Computed values

[DFT-r2SCAN] Bi2 O2 Te1 (I4/mmm, #139), neutral Te_i center, 25-atom cell, from the pure elements: defect formation energy = 3.82 eV
[DFT (LDA)] Hg3 S2 Te1(11-20) surface (P3m1, #156), 8.5 Å film: mean nearest-neighbor separation = 2.512 Å, geometric slab thickness excluding atomic radii = 7.515 Å, shortest interatomic distance d_min = 2.453 Å